Calculated properties

| compound | space group | system | method | result |
|---|---|---|---|---|
| cubic perovskite potassium niobium oxide | - | (001) plane strained biaxially by +2.25%, remaining dimensions unchanged | PBEsol | average nearest-neighbor distance 2.182 Å; shortest K–neighbor distance in the first coordination shell 2.849 Å; maximum distance from K to its first-shell neighbors 2.881 Å |
| LaTiAl2O6 | Imm2 | on the lattice of LaYAl2O6 | r2SCAN | average nearest-neighbor distance 1.965 Å; average distance from the Ti site to its 5 nearest neighbors 2.142 Å |
| Sn₂WCrS₈ | - | sheet, +3% equibiaxial in-plane strain | PBEsol | average nearest-neighbor distance 2.292 Å; separation of the outermost nuclei along the surface normal 8.810 Å; shortest Sn–neighbor distance in the first coordination shell 2.498 Å; maximum distance from Sn to its first-shell neighbors 2.521 Å |
| CoNiGeSi | P2₁ | (010) plane strained biaxially by -1.5%, remaining dimensions unchanged | PBE | average nearest-neighbor distance 2.355 Å; shortest Si–neighbor distance in the first coordination shell 2.340 Å; maximum distance from Si to its first-shell neighbors 2.842 Å |
| ordered Hf₀.₅Ti₀.₅O₂ | P-42₁m | (110) plane strained biaxially by -2.4%, remaining dimensions unchanged | PBE | average nearest-neighbor distance 1.957 Å; shortest Ti–neighbor distance in the first coordination shell 1.925 Å; maximum distance from Ti to its first-shell neighbors 2.017 Å |
| SiGe | P3m1 | +3% biaxial strain in the (0001) plane, other dimensions held | PBEsol | average nearest-neighbor distance 2.422 Å; shortest Si–neighbor distance in the first coordination shell 2.366 Å; maximum distance from Si to its first-shell neighbors 2.459 Å |
| GeTi3O8 | Pmmm | on the lattice of HfTi3O8 | r2SCAN | average nearest-neighbor distance 1.978 Å; average distance from the Ge site to its 6 nearest neighbors 1.971 Å |
| ScSbSTe₂ | R3m | fixed InSbSTe₂ cell | PBE+D3(BJ) | average nearest-neighbor distance 2.823 Å; average distance from the Sc site to its 6 nearest neighbors 2.932 Å |
| tetragonal calcium titanium oxide perovskite | - | ε = +2.25% along [100], all other strain components zero | PBE | average nearest-neighbor distance 2.066 Å; shortest Ti–neighbor distance in the first coordination shell 1.957 Å; maximum distance from Ti to its first-shell neighbors 1.990 Å |
| ordered Sc₀.₅In₀.₅N | Pmm2 | (001) plane strained biaxially by +1.5%, remaining dimensions unchanged | PBEsol | average nearest-neighbor distance 2.270 Å; shortest N–neighbor distance in the first coordination shell 2.217 Å; maximum distance from N to its first-shell neighbors 2.352 Å |
| MgGeO3 | R32 | +1.6% biaxial strain in the (11-20) plane, other dimensions held | r2SCAN | average nearest-neighbor distance 1.939 Å; shortest Mg–neighbor distance in the first coordination shell 1.989 Å; maximum distance from Mg to its first-shell neighbors 2.223 Å |
| CuIn₄GaS₈ | F-43m | (111) plane strained biaxially by +2%, remaining dimensions unchanged | PBE | average nearest-neighbor distance 2.465 Å; shortest Cu–neighbor distance in the first coordination shell 2.368 Å; maximum distance from Cu to its first-shell neighbors 2.397 Å |
| NbZrN2 | P3m1 | +0.75% shear strain between [0001] and [1-100] | PBEsol | average nearest-neighbor distance 2.034 Å; shortest N–neighbor distance in the first coordination shell 1.987 Å; maximum distance from N to its first-shell neighbors 2.130 Å |
| CuCrS₂ (copper chromium disulfide) | R3m | (0001) plane strained biaxially by +3%, remaining dimensions unchanged | r2SCAN | average nearest-neighbor distance 2.318 Å; shortest S–neighbor distance in the first coordination shell 2.217 Å; maximum distance from S to its first-shell neighbors 2.547 Å |
| ordered W₀.₅Mo₀.₅O₃ | Imma | (100) plane strained biaxially by +1%, remaining dimensions unchanged | r2SCAN | average nearest-neighbor distance 1.815 Å; shortest Mo–neighbor distance in the first coordination shell 1.717 Å; maximum distance from Mo to its first-shell neighbors 1.915 Å |
| HfZrTi₂O₈ | Cm | applied [010]–[100] shear of +2.25% | r2SCAN | average nearest-neighbor distance 1.910 Å; shortest Hf–neighbor distance in the first coordination shell 1.939 Å; maximum distance from Hf to its first-shell neighbors 2.242 Å |
| NbAu₇ | Im-3m | fixed FeAu₇ cell | PBE | average nearest-neighbor distance 2.830 Å; average distance from the Nb site to its 8 nearest neighbors 2.830 Å |
| InGaAlAs₃ | P3m1 | ε = +1.5% along [11-20], all other strain components zero | PBE | average nearest-neighbor distance 2.520 Å; shortest Al–neighbor distance in the first coordination shell 2.475 Å; maximum distance from Al to its first-shell neighbors 2.544 Å |
| NaLiV₂O₆ | C2/c | (001) plane strained biaxially by +2%, remaining dimensions unchanged | PBEsol | average nearest-neighbor distance 1.784 Å; shortest V–neighbor distance in the first coordination shell 1.652 Å; maximum distance from V to its first-shell neighbors 1.790 Å |
| GeHfO₄ | Cmmm | ε = -2.4% along [001], all other strain components zero | PBE | average nearest-neighbor distance 1.944 Å; shortest Hf–neighbor distance in the first coordination shell 2.046 Å; maximum distance from Hf to its first-shell neighbors 2.119 Å |
| ordered Ga₀.₅Al₀.₅Te | - | sheet, -1.6% equibiaxial in-plane strain | PBEsol | average nearest-neighbor distance 2.562 Å; separation of the outermost nuclei along the surface normal 5.107 Å; shortest Al–neighbor distance in the first coordination shell 2.474 Å; maximum distance from Al to its first-shell neighbors 2.650 Å |
| Li2CuTeS3I | Cm | +2% biaxial strain in the (010) plane, other dimensions held | PBE | average nearest-neighbor distance 2.435 Å; shortest Li–neighbor distance in the first coordination shell 2.544 Å |
| TiVSi2 | R-3m | on the lattice of TiTaSi2 | PBEsol | average nearest-neighbor distance 2.512 Å; average distance from the V site to its 6 nearest neighbors 2.489 Å |
| α-quartz germania | - | (10-10) plane strained biaxially by +2%, remaining dimensions unchanged | PBE | average nearest-neighbor distance 1.769 Å; shortest Ge–neighbor distance in the first coordination shell 1.768 Å; maximum distance from Ge to its first-shell neighbors 1.773 Å |